Computed values

formula & symmetry & system & method & remark & isotropic hyperfine coupling constant of ¹⁷⁷Hf [MHz] & dipolar ¹⁷⁷Hf hyperfine coupling constant T (A∥ = a$_{iso}$ + 2T) [MHz] \\
\hline
monoclinic HfO2 & P21/c & Nb on Hf's site next to S on O's site, charge 0, spin 1/2, on the O site with 3 Hf at a mean 2.08 Å, about C1 symmetry, nucleus: Hf with 7 O at 2.04 to 2.23 Å, 3.49 Å from the atom with the most spin & DD-PBE0 on HSE06 geometries & hardly checked against measurements for such a metal; the isotropic part lacks core polarization & 12.3 & 0.44 \\